- InBiS3 in Pnma: AM05 (remark: doubtful) directionally averaged hole effective mass (harmonic mean) 1.043 m_e
- orthorhombic Au₂K₂SeS₃ in Amm2: DFT-r2SCAN directionally averaged hole effective mass (harmonic mean) 1.997 m_e, Γ-point frequency of the computational cell's topmost phonon branch 325.2 cm⁻¹, energy relative to the composition-weighted average of KAuSe₂ and KAuS₂ in their P4/mbm forms 4.190 meV atom⁻¹
- LiCu2PSe4 in I-42m: DFT-PBEsol (remark: doubtful) directionally averaged hole effective mass (harmonic mean) 0.511 m_e
- monoclinic Zn₂Mg₂Se₃Te in Pm: DFT-PBEsol directionally averaged hole effective mass (harmonic mean) 0.290 m_e, G_H 18.13 GPa, E_VRH 48.64 GPa, Poisson's ratio (Voigt–Reuss–Hill average) 0.341, v_L (polycrystal) 4.139 km/s